* tetragonal Nb5GaGe2 (I4/mcm): DFT (r2SCAN) reflectance (450 nm) 50 %, reflectance (550 nm) 51 %, reflectance (633 nm) 52 %, reflectance (650 nm) 52 %
* Ba2AgAu3As4 (P-4m2): DFT (r2SCAN) unscreened plasma energy of free electrons 3.76 eV, least unscreened plasma energy over polarisations 2.10 eV, lowest plasmon 12.01 eV, sunlight absorbed by an opaque piece 51 %, daylight through a 10 nm film 39 %, width of hyperbolic range 0.00 eV
* rhombohedral Sc3Cu7Zn2 (R-3m): DFT (r2SCAN) resistivity times mean free path along worst axis 12.9 ×10⁻¹⁶ Ω m²
* orthorhombic La2Pt4Zn5 (Fmmm): DFT (r2SCAN) field gradient Vzz (La) 19.6 ×10²¹ V/m², field gradient's asymmetry (La) 0.22, quadrupole coupling size (La) 97.6 MHz, highest NQR line (La) 20.8 MHz
* orthorhombic NpIr5P2 (Immm): DFT (r2SCAN) sizes of spin moments (with spin-orbit coupling, Np) 2.94 μB
* ScCu3Al2 (P63/mmc): DFT (r2SCAN) formation energy -0.37 eV per atom
* orthorhombic Cs2PbF5 (Immm): DFT (r2SCAN) unscreened plasma energy of free electrons 1.52 eV, least unscreened plasma energy over polarisations 0.06 eV, lowest plasmon 1.71 eV, interband onset 4.37 eV, width of clear window above plasmon 2.66 eV, sunlight absorbed by an opaque piece 82 %
* orthorhombic Y3MgIn (Cmcm): DFT (r2SCAN) magnetisation 0.10 T, spin polarisation at Fermi level 3 %
* monoclinic YAuOSe (P21): DFT (r2SCAN) nearest neighbours (Y–O) 2.25 Å, nearest neighbours (Au–Se) 2.41 Å
* tetragonal PaPuO4 (I41/amd): r²SCAN+U theoretical least direct gap 0.79 eV, theoretical band gap with spin-orbit coupling 0.53 eV
* tetragonal Y2ScSn2 (P4/mbm): DFT (r2SCAN) electrons per atom (filled shells, Y 4d) 2.1, band centre from the Fermi level (filled shells, Y 4d) -1.76 eV, electrons per atom (filled shells, Sc 3d) 1.6, band centre from the Fermi level (filled shells, Sc 3d) -1.22 eV, electrons per atom (filled shells, Sn 5s) 1.3, band centre from the Fermi level (filled shells, Sn 5s) -7.67 eV
* orthorhombic BaNd2NiO5 (Immm): r²SCAN+U shifted to the HSE06 gap (remark: 4f levels left out) onset of direct absorption at 1 per μm 4.38 eV, theoretical onset above band gap 0.86 eV, onset of direct absorption at 10 per μm 5.01 eV, direct absorption at 589 nm 0.00 per μm, efficiency of an ideal solar cell 0.5 μm thick by direct absorption 0.1 %
* cubic Tl2Ta2O7 (Fd-3m): DFT (r2SCAN) reflectance (450 nm) 24 %, reflectance (550 nm) 15 %, reflectance (633 nm) 11 %, reflectance (650 nm) 10 %
* cubic NiSbSe (P213): DFT (r2SCAN) absorption of a small sphere in water (400 to 700 nm) 10 μm²/μm³, absorption of a small sphere in water (700 to 1350 nm) 5.2 μm²/μm³
* orthorhombic SrPdCu2 (Pmmn): DFT (r2SCAN) field gradient Vzz (Sr) -5.25 ×10²¹ V/m², field gradient's asymmetry (Sr) 0.80, quadrupole coupling size (Sr) 38.7 MHz, highest NQR line (Sr) 6.11 MHz, field gradient Vzz (Pd) 5.39 ×10²¹ V/m², field gradient's asymmetry (Pd) 0.10
* triclinic C30H32N6NiO4P2S4 (P-1): r²SCAN+rVV10 magnetisation 0.028 T
* tetragonal Ru4AuAl5 (P4/mmm): DFT (r2SCAN) nearest neighbours (Ru–Al) 2.49 Å, nearest neighbours (Au–Al) 2.76 Å
* trigonal Sr2Zn2O2TeSe (P3m1): DFT (r2SCAN) elastic constant (C11) 107 GPa, elastic constant (C12) 47.3 GPa, elastic constant (C13) 32.1 GPa, elastic constant (C33) 80.6 GPa, elastic constant (C44) 27.2 GPa, elastic constant (C14) 1.5 GPa
* monoclinic C16H10ClN3O2Zn (P21/m): r²SCAN+rVV10 electrons per atom (filled shells, Zn 3d) 10, band centre from the valence band top (filled shells, Zn 3d) -4.83 eV, electrons per atom (filled shells, C 2p) 2.7, band centre from the valence band top (filled shells, C 2p) -5.10 eV, electrons per atom (filled shells, O 2p) 4.8, band centre from the valence band top (filled shells, O 2p) -3.05 eV
* MgPSe2S (C2/m): r²SCAN+rVV10 elastic constant (C44) 10.2 GPa, elastic constant (C55) 4.9 GPa, elastic constant (C66) 38.3 GPa, elastic constant (C15) 2.1 GPa, elastic constant (C25) -1.7 GPa, elastic constant (C35) -0.1 GPa
* triclinic Sr14Fe14O39 (P1): hybrid DFT (HSE06) sizes of the largest moments within atomic spheres (Fe) 3.85 μB, sizes of the largest moments within atomic spheres (O) 0.20 μB
* rhombohedral Ti2PS2 (R-3m): r²SCAN+rVV10 electrons per atom (filled shells, Ti 3d) 2.8, band centre from the Fermi level (filled shells, Ti 3d) -3.37 eV, electrons per atom (filled shells, P 3p) 3.9, band centre from the Fermi level (filled shells, P 3p) -4.15 eV, electrons per atom (filled shells, S 3p) 4.5, band centre from the Fermi level (filled shells, S 3p) -3.41 eV
* orthorhombic Sr3PtP4 (Immm): DFT (r2SCAN) states at the Fermi level per eV per atom of its element (Sr 4d) 0.12, states at the Fermi level per eV per atom of its element (Pt 5d) 0.22, states at the Fermi level per eV per atom of its element (P 3p) 0.16
* Ti4FeN2 (Cmcm): DFT (r2SCAN) volume 11.7 Å³ per atom